First-principles data

When monoclinic Al1 Ga3 N2 P2 (Cm) (uniaxial [010] strain of -0.75%) is calculated with DFT-r2SCAN, the computed direct band gap is 0.473 eV.
Experimentally, unstrained AlN (hexagonal, P63mc) has a density of 3.25 g/cm³ (293 K). When AlN (F-43m) (-1% biaxial strain in the (001) plane) is calculated with DFT-r2SCAN, the D_calc is 3.301 g cm⁻³, the mean NN distance is 1.885 Å, the minimum first-shell distance around Al is 1.885 Å, the distance from aluminum to the furthest atom in its first coordination sphere is 1.885 Å and the strain component in the direction normal to (001) is 1.030 %.
When orthorhombic As3 Au4 P1 Sr4 (Imm2) is calculated with DFT (LDA) (remark: doubtful: the k-points may have missed a band edge, or a crossing of bands), the computed energy gap is 0.16 eV.
When tetragonal V-Ir compound V2Ir3 (I4/mmm) is calculated with DFT-HSE06 (remark: without LO-TO splitting), the highest-frequency Γ mode without LO–TO splitting is 322 1/cm.